Calculated properties

Calculations on an N atom (bonded to 2 C and Si, and to Si of the surface) of intact adsorbed SiH3(NiPr2) on dried amorphous SiO2, with strained, exposed Si and 1.4 free OH per nm² (coverage 0.69 per nm²) with HSE06 ΔSCF on r2SCAN+rVV10 geometries (remark: its lab check passed, but had no case like this; one small patch, and a learned potential made the glass; the surface is metastable, as it has a lower form; at best metastable, as a reacted form is lower) yield a N 1s binding energy (referenced to the vacuum level of the adsorbate-free surface, calibrated to one measured line) of 405.84 eV.
With HSE06 ΔSCF on r2SCAN+rVV10 geometries, we obtain for a surface N atom (bonded to 2 Si, and to Al of the adsorbate; 1.5 Å below the adsorbate-free surface's top heavy atom) beside the adsorbed product of the step N-H* + AlMe2Cl → N-AlMeCl* + CH4 on β-Si3N4(0001) surface with 6.0 NH2 and 6.0 NH groups per nm² (coverage 0.67 × 10¹⁴ cm⁻²) (remark: its lab check passed, but had no case like this; the product may have lower forms) a N 1s binding energy (referenced to the vacuum level of the adsorbate-free surface, calibrated to one measured line) of 399.98 eV and a N 1s core-level shift with respect to the substrate line of -0.45 eV.
With r2SCAN ΔSCF on r2SCAN+rVV10 geometries, we obtain for an N atom (in C10H31N5Ta, which has no bond to the surface; bonded to 2 C and Ta; N-C 1.45 Å, N-Ta 1.99 Å; one of 3 alike) of reacted Ta(NMe2)5 (turned into C10H31N5Ta (with H from the slab, with no bond to the surface)) on Ru(0001) surface with a monolayer of hydrogen adsorbed at fcc hollow sites (coverage 0.99 × 10¹⁴ cm⁻²) (remark: its lab check passed, but had no case like this; other products may be lower; the hole is probably overscreened in this small cell; a charge-transfer final state, so the main line may lie higher) a N 1s core-level binding energy relative to E_F (calibrated against one experimental peak) of 400.07 eV.